Computed values

[PBE0-D3(BJ)] the gas-phase reaction AlMe3(AsH3) → AlMe3 + AsH3: r(Al-As), leaving ligand, reactant geometry = 2.713 Å, cumulative Wiberg-Mayer bond order of the leaving ligand to the remaining fragment = 0.43, relaxed bond force constant k_relaxed for the bond that dissociates = 33 N/m, sum of Bader atomic charges over the leaving ligand in the reactant = 0.03 e, electronic bond dissociation energy without fragment relaxation = 53 kJ/mol